Q: What does DFT-PBE give for Ti2TaAl (Fm-3m)?
A: The net magnetic moment μ is 0.0 Bohr magnetons per atom.

Q: What does r²SCAN+rVV10 give for Mo2SBr2 (Cmcm)?
A: The net magnetic moment μ is 0.0 Bohr magnetons per atom.

Q: What does DFT-r2SCAN give for NaSb3F10 (P63)?
A: The net magnetic moment μ is 0.0 Bohr magnetons per atom.

Q: What does r²SCAN+rVV10 give for Sr2AgO2I2 (I4/mmm)?
A: The net magnetic moment μ is 0.0 Bohr magnetons per atom.

Q: What does DFT-r2SCAN give for CaBeGe (P4/nmm)?
A: The net magnetic moment μ is 0.0 Bohr magnetons per atom.

Task: estimate the DFT-r2SCAN result for OsIrAl2 (Fm-3m).
Answer: net magnetic moment μ 0.0 Bohr magnetons per atom

Task: estimate the r²SCAN+rVV10 result for AuInCl4 (C2/c).
Answer: net magnetic moment μ 0.0 Bohr magnetons per atom

Task: estimate the DFT-r2SCAN result for ScCN2H(CN2) (Cm).
Answer: net magnetic moment μ 0.0 Bohr magnetons per atom